{"formula": "AlB2-type MnB2", "case": "+1.12% shear deformation between [0001] and [11-20]", "experiment": "unstrained MnB2 (P6/mmm): ordered moment = 2.6 μB (for Mn, 77 K)", "xc": "HSE06", "remark": "doubtful: the result may have an error that comes from the set-up or the analysis", "largest spin moment on one atom [μB]": 3.611}
{"formula": "Ga2Al2SbAs3", "sg": "Pmm2", "case": "+1.5% (001) biaxial strain", "xc": "MACE-MPA-0+D3(BJ) (machine-learned potential)", "volume [Å³/atom]": 24.4}
{"formula": "VRbOCl4", "sg": "C2", "xc": "PBEsol", "remark": "doubtful", "static permittivity": 7.1}
{"formula": "InLu2", "sg": "P63/mmc", "xc": "PBEsol", "phonon-limited resistivity at 300 K [μΩ cm]": 72.7}